DFT results

DFT-PBEsol gives Ru2ScAs2 (space group I4/mmm) (in the unit cell of ScRu2P2) a D(E) averaged from about 0.2 eV below to about 0.2 eV above EF of 0.403 states/eV per atom.
WC gives MnCrVGe (space group F-43m) (remark: doubtful: it includes the strain energy of another functional's geometry) an E_f of -0.2 eV per atom.